crystal  space group  method  result
Ag2CoMnCl6  R3  r²SCAN+U  shortest Co–Cl distance 2.45 Å; shortest Mn–Cl distance 2.53 Å; shortest Ag–Cl distance 2.59 Å
tetragonal Ag3IrY4  P4/mmm  r2SCAN meta-GGA  shortest Y–Ir distance 2.99 Å; shortest Y–Ag distance 3.11 Å
tetragonal IrNa4O5  I4  r2SCAN meta-GGA  shortest Ir–O distance 1.86 Å; shortest Na–O distance 2.29 Å
orthorhombic HSiTh  Cmcm  r2SCAN meta-GGA  shortest Th–H distance 2.42 Å; nearest-neighbour Si–Si distance 2.43 Å
ZrRu2Zn  P4/mmm  r2SCAN meta-GGA  shortest Ru–Zn distance 2.71 Å; shortest Zr–Ru distance 2.71 Å
orthorhombic Mo5SbV6  Immm  r2SCAN meta-GGA  shortest V–Mo distance 2.61 Å; shortest V–Sb distance 2.74 Å
triclinic C28H18N6O10Zn2  P-1  r²SCAN+rVV10  shortest C–H distance 1.08 Å; shortest C–O distance 1.23 Å; shortest C–N distance 1.31 Å; nearest-neighbour C–C distance 1.38 Å; shortest Zn–O distance 1.96 Å
Ca2Pt4ZnSi3  P-4m2  r2SCAN meta-GGA  shortest Pt–Si distance 2.35 Å; shortest Pt–Zn distance 2.50 Å; shortest Ca–Pt distance 3.18 Å
rhombohedral AgGeLi2  R-3m  r2SCAN meta-GGA  nearest-neighbour Ge–Ge distance 2.53 Å; shortest Li–Ag distance 2.62 Å; nearest-neighbour Li–Li distance 2.62 Å; shortest Ag–Ge distance 2.64 Å
cubic AlCuLiLu  F-43m  r2SCAN meta-GGA  shortest Li–Al distance 2.76 Å; shortest Li–Lu distance 2.76 Å; shortest Lu–Cu distance 2.76 Å
triclinic As2Co2O5  P-1  r²SCAN+U  shortest As–O distance 1.76 Å; shortest Co–O distance 1.97 Å
rhombohedral GeO12Te3Tl2  R-3m  r2SCAN meta-GGA  shortest Ge–O distance 1.88 Å; shortest Te–O distance 1.88 Å; shortest Tl–O distance 2.98 Å